Computed values

## HfZnCu₂S₄ (I4̄), +2% strain applied along the [110] axis
PBEsol results
remark: doubtful
directionally averaged hole effective mass (harmonic mean): 0.745 m_0

## WSeS, two-dimensional crystal, uniaxial Δa/a0 = +2.25%, with a the shortest lattice vector
LAK results
directionally averaged hole effective mass (harmonic mean): 0.411 m_0

## AlGa₃O₆ (Cm)
PBEsol results
directionally averaged hole effective mass (harmonic mean): 3.382 m_0

## Al₃InP₂As₂ (Pmm2), -1.6% strain applied along the [100] axis
r2SCAN results
directionally averaged hole effective mass (harmonic mean): 0.293 m_0
elastic strain energy: 2.198 meV atom⁻¹
axial stress under uniaxial loading (tensile positive): -1.928 GPa

## Sb₄S₃Se₃ (Pm), +1% strain applied along the [010] axis
r2SCAN+D3(BJ) results
directionally averaged hole effective mass (harmonic mean): 0.846 m_0

## Al₃ScO₆ (Pm)
mBJ results
remark: doubtful
directionally averaged hole effective mass (harmonic mean): 3.149 m_0

## Ge2N2O (Cc)
WC results
directionally averaged hole effective mass (harmonic mean): 1.971 m_0

## Sc5GaN6 (P-6m2)
r2SCAN results
directionally averaged hole effective mass (harmonic mean): 0.332 m_0

## MoWS₂Se₂ (Pm), +2% equibiaxial strain in (001), other strain components zero
PBE+D3(BJ) results
directionally averaged hole effective mass (harmonic mean): 0.737 m_0
elastic strain energy: 11.73 meV atom⁻¹
⟨σ∥⟩ (tension positive): 4.824 GPa

## GeSi₂O₆ (C2), +2.4% strain along the [100] axis, no transverse cell relaxation
LDA results
remark: doubtful
directionally averaged hole effective mass (harmonic mean): 2.946 m_0

## Ca2AuN (Fm-3m), at 2.5 GPa
AM05 results
remark: doubtful: the gap is so narrow that the bands may be inverted
directionally averaged hole effective mass (harmonic mean): 0.232 m_0

## TiGeSi₂O₈ (Imm2), same cell size and shape as SnGeSi₂O₈
PBEsol results
directionally averaged hole effective mass (harmonic mean): 1.493 m_0